tetragonal SrC2 (I4/mmm) (-0.5% biaxial strain in the (100) plane) was studied in DFT (PBEsol), where its lowest optical-branch frequency at the BZ center (negative for an imaginary mode) equals 194.6 cm-1.
LaAu4 (No. 139) was studied in DFT (PBEsol), where its lowest optical-branch frequency at the BZ center (negative for an imaginary mode) equals 15.75 cm-1.
W3Rh5 (No. 38) was studied in hybrid DFT (HSE06), where its lowest optical-branch frequency at the BZ center (negative for an imaginary mode) equals 100.1 cm-1.
Within hybrid DFT (HSE06), SrMg2Bi2 (No. 139) (+2% (001) biaxial strain, out-of-plane dimension fixed) is found to have a lowest optical-branch frequency at the BZ center (negative for an imaginary mode) of 37.59 cm-1.